First-principles data

compound  system  theory  q$_{Bader}$(Te) averaged over 3 atoms 3.7 Å from the defect center [e]  q$_{Bader}$(Cd) averaged over 3 atoms 4.2 Å from the defect center [e]  q$_{Bader}$(Te) averaged over 2 atoms 4.9 Å from the defect center [e]  q$_{Bader}$(Cd) averaged over 6 atoms 4.9 Å from the defect center [e]  q$_{Bader}$(Te) averaged over 3 atoms 5.8 Å from the defect center [e]
zinc-blende CdTe  sodium–vacancy complex (NaCd–VTe), charge +1  r²SCAN  -0.74  0.56  -0.60  0.60  -0.60